Computed values

Crystal; Symmetry; System; Functional; Remark; Result; measured
MgSb2; P21/m; -; GGA-PBE; -; atomic volume 28 Å^3/atom; -
Pt2GeSi (010); P21/m; d_slab = 5.5 Å; GGA-PBE; -; specific surface energy 1.2 J m-2; -
BiSb3Se2S2Te2; -; two-dimensional (2D) nanosheet; HSEsol; -; calculated energy gap 1.3 eV; -
FeCu2PdN; P4/mmm; -; GGA-PBE; -; "calculated density 8.579 g/cm³; ⟨d_NN⟩ 2.094 Å; average nearest-neighbor distance around Cu (CN = 2) 1.964 Å; average nearest-neighbor distance around Fe (CN = 2) 1.904 Å"; -
AuInO2 (10-10); R-3m; d_slab = 4.8 Å; SevenNet-l3i5 (machine-learned potential); -; specific surface energy 1.1 J m-2; -
ScInGa2O6; P-3m1; -; GGA-PBE; -; "calculated widest band gap in the vicinity of the Fermi level 1.980 eV; calculated gap between the highest occupied and lowest unoccupied levels 1.980 eV"; -
Pt12PdAu2; C2/m; -; EAM (force field); -; "polycrystalline shear modulus in the Voigt-Reuss-Hill approximation 49.63 GPa; aggregate Young's modulus Y (VRH) 139.5 GPa; highest Γ-point phonon frequency of the simulation cell 163.2 1/cm; alloy formation enthalpy from the R-3m parent compounds Pt4Pd and Pt4Au -2.401 meV/atom"; -
LiNaAg2O2; C2/c; -; MACE-MPA-0 (machine-learned potential); doubtful: the cell and its end members may not have kept one structure; alloy formation enthalpy from the Ibam parent compounds LiAg3O2 and LiNa3O2 -71.05 meV/atom; -
AlVO4; I-4m2; -; PBEsol+U; -; calculated energy gap 0.8 eV; -
wurtzite MgS; -; -; GGA-PBEsol; -; "average electronic part of the relative permittivity 4.114; orientationally averaged refractive index in the long-wavelength limit 2.028; birefringence n_∥ − n_⊥ relative to the optic axis 0.029"; "MgS (B1, Fm-3m): refractive index 2.271 (at 589 nm); MgS (rock-salt, Fm-3m): electronic permittivity 5.11"
BaSrAl2As2; Pm; Va_Ba⁰, 24 atoms per supercell; GGA-PBE; -; calculated gap between the highest occupied and lowest unoccupied levels 0.000 eV; -
Cs2O; -; thin (11-20)-oriented layer, around 8 angstroms thick, outermost cesium swapped out for rubidium; GGA-PBE; -; calculated smallest valence-to-conduction band gap at the same k-point 0.406 eV; -